First-principles data

the study of doping limits (r2SCAN+rVV10, against HSE06's band edges) gives AgGa₅Se₈ (P1) a Fermi-level limit for hole doping, measured upward from the top of the valence band of 0.58 eV, an n-type Fermi-level pinning position below the conduction band edge of 0.66 eV and a doping limit (lesser of n-type and p-type) of 0.58 eV. the study of doping limits (r2SCAN+rVV10, against HSE06's band edges) gives silicon monoselenide (SiSe) (Cmc2₁) a Fermi-level limit for hole doping, measured upward from the top of the valence band of -0.80 eV and an n-type Fermi-level pinning position below the conduction band edge of 0.00 eV. the study of doping limits (r2SCAN+rVV10, against HSE06's band edges) gives CdZn₄Se₅ (I4̄) a Fermi-level limit for hole doping, measured upward from the top of the valence band of -0.42 eV, an n-type Fermi-level pinning position below the conduction band edge of -0.16 eV and a larger of the n-type and p-type doping limits of -0.16 eV. the study of doping limits (r2SCAN+rVV10, against HSE06's band edges) gives ZnInSnN₃ (C222) a Fermi-level limit for hole doping, measured upward from the top of the valence band of 1.36 eV and an n-type Fermi-level pinning position below the conduction band edge of -0.96 eV. the study of doping limits (r2SCAN+rVV10, against HSE06's band edges) predicts that niningerite (magnesium sulfide) has a Fermi-level limit for hole doping, measured upward from the top of the valence band of -0.08 eV and an n-type Fermi-level pinning position below the conduction band edge of 0.07 eV. the study of doping limits (r2SCAN, against HSE06's band edges) predicts that GaGe₂P (R3m) has a Fermi-level limit for hole doping, measured upward from the top of the valence band of -0.59 eV. the study of doping limits (r2SCAN, against HSE06's band edges) predicts that MgS₂ (Pa3̄) has a Fermi-level limit for hole doping, measured upward from the top of the valence band of -0.39 eV and an n-type Fermi-level pinning position below the conduction band edge of 1.26 eV. the study of doping limits (r2SCAN, against HSE06's band edges) gives Mg₂HgZnS₄ (I4̄2m) a Fermi-level limit for hole doping, measured upward from the top of the valence band of 0.39 eV and an n-type Fermi-level pinning position below the conduction band edge of 0.07 eV. the study of doping limits (r2SCAN+rVV10, against HSE06's band edges) predicts that BeSi4Te (P3m1) has a Fermi-level limit for hole doping, measured upward from the top of the valence band of -0.45 eV and an n-type Fermi-level pinning position below the conduction band edge of -0.08 eV. the study of doping limits (r2SCAN, against HSE06's band edges) predicts that ScAl₃C₃ (P6₃/mmc) has a Fermi-level limit for hole doping, measured upward from the top of the valence band of -0.23 eV and an n-type Fermi-level pinning position below the conduction band edge of -0.94 eV. the study of doping limits (r2SCAN, against HSE06's band edges) gives BaSrO₂ (R3̄m) a Fermi-level limit for hole doping, measured upward from the top of the valence band of 0.43 eV and an n-type Fermi-level pinning position below the conduction band edge of -0.29 eV. the study of doping limits (r2SCAN, against HSE06's band edges) predicts that Al₂Si₂O₇ (C2/c) has a Fermi-level limit for hole doping, measured upward from the top of the valence band of 1.21 eV and an n-type Fermi-level pinning position below the conduction band edge of 1.58 eV.